formula	symmetry	case	method	remark	result
one Sb atom adsorbed on the Ta-terminated side of a clean θ-TaN(0001) slab	-	-	RPBE	the same calculation in r2SCAN+rVV10 missed its lab check on barriers	hopping barrier along the easiest diffusion direction 0.465 eV
amorphous Al₂O₃/InGa₃Zn₂O₈ bilayer with both layers amorphous	-	interface no. 1	r²SCAN	one small model of the interface; the same calculation in HSE06 missed its lab check	VBM of a-InGa₃Zn₂O₈ referenced to the VBM of a-Al₂O₃ -0.19 eV; ΔE_C = E_C(a-Al₂O₃) − E_C(a-InGa₃Zn₂O₈) 2.86 eV
clean (0001) surface of cobalt	-	reaction MoCl5 → MoCl4* + Cl* at a full inhibitor layer of 3-hexyne (bound by hexyne → C6H9* + ½ H2; 3.4 per nm²), less one molecule per cell,, 1.47 nm² surface unit cell, gas-phase pressure of 10 Pa	transition-state theory on r2SCAN+rVV10	not checked against measurements; no saddle was found; the products lie above the transition state; with estimated vibrations	log10 of the forward rate per site in s⁻¹ at 400 °C, ignoring the reverse reaction 4.1
Ag_Cu substitution at the (101)[010] STGB in θ-CuAl₂	-	solute coverage 4.34 atoms/nm²	LAK + Landauer transport	the same calculation in r2SCAN missed its lab check on pure metals' clean boundaries; a lower structure of the clean boundary exists; the solute changed the boundary's structure; may not be converged	solute-induced increase in specific grain boundary resistance 0.183 fΩ m²; AR 0.860 fΩ m²; mean reflection coefficient for electrons 45.2 %; Landauer conductance divided by cross-sectional area 0.5249 ×10¹⁵ S/m²
an isolated pair of neutral Ne and Rh atoms	-	lowest electronic state found, head-on collision, by centre-of-mass energy	scalar-relativistic ωB97M-V	not checked against measurements	classical turning point at 1 eV 1.912 Å; classical turning point at 3 eV 1.681 Å; classical turning point at 10 eV 1.426 Å; classical turning point at 30 eV 1.190 Å; classical turning point at 100 eV 0.922 Å; classical turning point at 300 eV 0.688 Å
interstitial H near the interface of Al2O3 on Al0.25Ga0.75N(0001)	-	5.0 Å into the Al0.25Ga0.75N from interface 2, the N face, (000-1), of Al0.25Ga0.75N against Al2O3, bonded to 1 Ga + 1 N at charge +1, bonded to 1 Al + 2 Ga at charge -1	TASK	one site in one model; the same calculation in HSE06 missed its lab check	U_eff (q = 0) -1.82 eV
two-atom system of uncharged O and Zr in free space	-	lowest state identified, spin-unrestricted SCF	scalar-relativistic CCSD(T)	unlike r2SCAN's	net number of unpaired electrons at 0.8 Å 2; net number of unpaired electrons at 1.2 Å 0.00; net number of unpaired electrons at 1.3 Å 0.00; net number of unpaired electrons at 1.4 Å 0.00; net number of unpaired electrons at 1.5 Å 0.00
Mo in place of one Si atom 4.5 Å below the Si-terminated hexagonal MoSi2(10-11) surface	-	-	BEEF-vdW on rescaled rev-vdW-DF2 geometries	the same calculation in rev-vdW-DF2 missed its lab check on pure metals	formation energy of substitutional Mo on the Si site (referenced to the elemental solids) 2.30 eV
C	Fd3̄m	carbon–carbon defect pair (Cᵢ–Cᵢ), ground-state configuration in each charge state	HSE06	-	ΔE_f (q = -1, E_F = E_VBM) at a hydrostatic volume change ΔV/V_0 = -1.5% 922 meV; ΔE_f (q = -1, E_F = E_VBM) at a hydrostatic volume change ΔV/V_0 = +1.5% -899 meV; strain-induced change in formation energy of the defect in charge state -1 with the Fermi level at the valence band maximum, most favourable orientation, (001) biaxial strain of -2% 1398 meV; strain-induced change in formation energy of the defect in charge state -1 with the Fermi level at the valence band maximum, most favourable orientation, (001) biaxial strain of +2% -2818 meV; change in defect formation energy at -1% strain under uniaxial stress along [110] for charge state -1, most favorable orientation, Fermi level at the VBM 184 meV; change in defect formation energy at +1% strain under uniaxial stress along [110] for charge state -1, most favorable orientation, Fermi level at the VBM -843 meV
Σ7 (21-30) twin boundary in WC-type MoP	-	-	PBEsol + Landauer transport	the same calculation in r2SCAN missed its lab check on pure metals' clean boundaries	AR 2.52 fΩ m²; mean reflection coefficient for electrons 61.0 %; Landauer conductance divided by cross-sectional area 0.2420 ×10¹⁵ S/m²
(0001)-oriented wurtzite ZnO with a hydroxyl-terminated surface carrying 5.6 bridged OH groups/nm²	-	full inhibitor layer of aniline (bound by aniline + OH* → C6H6N* + H2O), 1.44 nm² supercell, coverage of 4.9 molecules/nm²	rev-vdW-DF2//r2SCAN+rVV10	r2SCAN+rVV10 missed its lab check on layers' densities and losses; the full layer is unfavourable at 200 °C and 100 Pa	mean energy of reaction per molecule 0.11 eV; reaction energy of putting back the most weakly held molecule 0.55 eV
interstitial hydrogen in amorphous indium gallium zinc oxide (In:Ga:Zn = 3:1:2)	-	structure 7, 168 atoms per cell, E_F = E_C, μ = ½E(H₂)	HSE06 (relaxed in HSE06)	a learned potential made the glass; not checked against measurements; includes a lasting rearrangement of the glass	energy of formation at the most favourable site as a hydroxyl group with two neighbouring trapped electrons (charge -1) -0.02 eV
the aqueous cleavage of the Si-O bond of Si(OH)2-O in the ring Si(OH)2O(Si(OH)2O)2 (a cluster model of strained SiO2) by water (helped by H3PO4)	-	3 further explicit waters, etchant at 1 mol/L, associative path	r2SCAN-D4/SMD//B3LYP-D4	this method missed its lab check; the change with temperature is unreliable	log10 of the Eyring rate constant per bond (s⁻¹) at 80 °C and 1 M etchant 2.6; log10 of the Eyring rate constant per bond (s⁻¹) at 160 °C and 1 M etchant 2.0
Ru(CH₃)F₄(a) → RuF₄(a) + CH₃(a) at the Al-terminated RuAl(100) surface	-	-	harmonic transition-state theory on rev-vdW-DF2	this method missed its lab check on barriers; further bonds break past the saddle	decadic logarithm of the forward rate coefficient in s⁻¹ at 200 °C -12.4; decadic logarithm of the forward rate coefficient in s⁻¹ at 300 °C -8.0; decadic logarithm of the forward rate coefficient in s⁻¹ at 400 °C -4.9; log10(k_rev/s⁻¹) at 300 °C, per site at unit coverages -11.0
a free-standing (001) film of 4 cation layers cut from tetragonal (P42/nmc) Hf0.5Zr0.5O2	-	indexed on a 3.6 × 3.6 × 5.2 Å cell, Hf and Zr in alternate planes, with 2 × (O replaced by 2 F) on each face per 26 Å² cell	HSE06 on r2SCAN+rVV10 geometries	not checked against measurements; the film left that phase as it relaxed, and what it became depends on the search; the k-mesh can miss a band edge	mean IE of the two faces 9.43 eV; electron affinity χ (two-surface average) 3.38 eV; calculated bandgap (counting any surface states) 6.05 eV
2H-MoTe₂ (P63/mmc) substitutionally doped with arsenic to 5.4×10²⁰ cm⁻³ (2.08% of the tellurium sites)	-	bulk layered material, ordered neutral dopants, lattice constants fixed at pristine r2SCAN+rVV10 values, SOC neglected	r2SCAN on r2SCAN+rVV10 geometries	not checked against measurements; the sampled k-points may miss some valleys	valence band maximum relative to the Fermi level in the undoped crystal with the same hole density and a uniform neutralising background 0.138 eV